First-principles data

tetragonal Mn2TbGe2 in I4/mmm, no. 139 by r2SCAN meta-GGA => ρ_calc 7.59 g cm⁻³, ΔE vs. competing phases -51 meV atom⁻¹, electronic density of states at the Fermi level N(E_F) 0.48 per eV per atom
monoclinic SnZnSbAs in Cc, no. 9 by r2SCAN+rVV10 => ρ_calc 5.67 g cm⁻³, ΔE vs. competing phases 12 meV atom⁻¹, cohesive energy (E_coh) 2.91 eV atom⁻¹
orthorhombic Th5GeSe4 in Immm, no. 71 by r2SCAN meta-GGA => ρ_calc 9.63 g cm⁻³, ΔE vs. competing phases 5 meV atom⁻¹, cohesive energy (E_coh) 5.97 eV atom⁻¹, electronic density of states at the Fermi level N(E_F) 0.64 per eV per atom
trigonal Al2Co3Fe in P-3m1, no. 164 by r2SCAN meta-GGA => ρ_calc 7.02 g cm⁻³, ΔE vs. competing phases 26 meV atom⁻¹, cohesive energy (E_coh) 4.75 eV atom⁻¹, electronic density of states at the Fermi level N(E_F) 0.34 per eV per atom
tetragonal Zn3Rb4F10 in I4/mmm, no. 139 by r2SCAN+rVV10 => ρ_calc 4.83 g cm⁻³, ΔE vs. competing phases 0 meV atom⁻¹, cohesive energy (E_coh) 3.89 eV atom⁻¹
Ba24Sc23AlO60 in Pm by r2SCAN meta-GGA => ρ_calc 5.26 g cm⁻³, ΔE vs. competing phases 28 meV atom⁻¹, cohesive energy (E_coh) 6.33 eV atom⁻¹
orthorhombic Ga3Cu2Zr2 in Cmcm, no. 63 by r2SCAN meta-GGA => ρ_calc 7.54 g cm⁻³, ΔE vs. competing phases 9 meV atom⁻¹, cohesive energy (E_coh) 4.46 eV atom⁻¹, electronic density of states at the Fermi level N(E_F) 0.25 per eV per atom
Fe2O(BO3) in P21/c by r2SCAN+U => ρ_calc 4.44 g cm⁻³, ΔE vs. competing phases 25 meV atom⁻¹
rhombohedral CuMg2Li2 in R-3m, no. 166 by DFT-LDA => ρ_calc 2.59 g cm⁻³, ΔE vs. competing phases 15 meV atom⁻¹, electronic density of states at the Fermi level N(E_F) 0.37 per eV per atom
Mn4Fe3Al in P4/mmm by r2SCAN meta-GGA => ρ_calc 6.63 g cm⁻³, ΔE vs. competing phases 86 meV atom⁻¹, cohesive energy (E_coh) 3.83 eV atom⁻¹, electronic density of states at the Fermi level N(E_F) 0.71 per eV per atom
tetragonal Au2Hf in I4/mmm, no. 139 by r2SCAN meta-GGA => ρ_calc 17.27 g cm⁻³, ΔE vs. competing phases -40 meV atom⁻¹, cohesive energy (E_coh) 5.00 eV atom⁻¹, electronic density of states at the Fermi level N(E_F) 0.37 per eV per atom
trigonal TlIn11P12F72 in P-3m1, no. 164 by r2SCAN meta-GGA => ρ_calc 3.70 g cm⁻³, ΔE vs. competing phases 31 meV atom⁻¹, cohesive energy (E_coh) 4.01 eV atom⁻¹
rhombohedral GeV16Si7O56 in R-3, no. 148 by r2SCAN meta-GGA => ρ_calc 3.02 g cm⁻³, ΔE vs. competing phases 53 meV atom⁻¹, cohesive energy (E_coh) 5.92 eV atom⁻¹
orthorhombic Al2Mn3Ge in Cmmm, no. 65 by r2SCAN meta-GGA => ρ_calc 5.81 g cm⁻³, ΔE vs. competing phases 20 meV atom⁻¹, cohesive energy (E_coh) 3.71 eV atom⁻¹, electronic density of states at the Fermi level N(E_F) 0.42 per eV per atom
triclinic NbZr26Hf27N54 in P-1, no. 2 by r2SCAN meta-GGA => ρ_calc 10.46 g cm⁻³, ΔE vs. competing phases 51 meV atom⁻¹, cohesive energy (E_coh) 7.32 eV atom⁻¹, electronic density of states at the Fermi level N(E_F) 0.30 per eV per atom
tetragonal Ir8Cu8CaSr15O48 in I-4, no. 82 by r2SCAN+U => ρ_calc 7.07 g cm⁻³, ΔE vs. competing phases 6 meV atom⁻¹
monoclinic Hg2TeS in Cm, no. 8 by r2SCAN+rVV10 => ρ_calc 7.79 g cm⁻³, ΔE vs. competing phases 41 meV atom⁻¹, cohesive energy (E_coh) 1.91 eV atom⁻¹, electronic density of states at the Fermi level N(E_F) 0.01 per eV per atom
monoclinic Ga4K2O7 in P2_1/c, no. 14 by r2SCAN+rVV10 => ρ_calc 4.39 g cm⁻³, ΔE vs. competing phases 81 meV atom⁻¹, cohesive energy (E_coh) 4.66 eV atom⁻¹
tetragonal U2LuO2Se3 in I4/mmm, no. 139 by r2SCAN meta-GGA => ρ_calc 9.09 g cm⁻³, ΔE vs. competing phases -18 meV atom⁻¹, cohesive energy (E_coh) 6.18 eV atom⁻¹, electronic density of states at the Fermi level N(E_F) 0.44 per eV per atom
trigonal ScAgSe2 in P-3m1, no. 164 by r2SCAN+rVV10 => ρ_calc 6.00 g cm⁻³, ΔE vs. competing phases -3 meV atom⁻¹, cohesive energy (E_coh) 4.47 eV atom⁻¹ [lab value: ScAgSe2 (orthorhombic, AgErSe2 type, P212121): density 5.33 g/cm³ (X-ray density)]
YHf3N4 in Cmmm by r2SCAN meta-GGA => ρ_calc 11.58 g cm⁻³, ΔE vs. competing phases 40 meV atom⁻¹, cohesive energy (E_coh) 7.20 eV atom⁻¹, electronic density of states at the Fermi level N(E_F) 0.26 per eV per atom
KCdZn2(BO3)2F in P-31c by r2SCAN meta-GGA => ρ_calc 4.21 g cm⁻³, ΔE vs. competing phases -15 meV atom⁻¹, cohesive energy (E_coh) 4.90 eV atom⁻¹
tetragonal Al3AgAs2Te2 in P-4m2, no. 115 by r2SCAN meta-GGA => ρ_calc 4.64 g cm⁻³, ΔE vs. competing phases 34 meV atom⁻¹, cohesive energy (E_coh) 3.49 eV atom⁻¹
tetragonal Zn4ZrMg3 in P4/mmm, no. 123 by r2SCAN meta-GGA => ρ_calc 5.09 g cm⁻³, ΔE vs. competing phases 46 meV atom⁻¹, cohesive energy (E_coh) 2.26 eV atom⁻¹, electronic density of states at the Fermi level N(E_F) 0.31 per eV per atom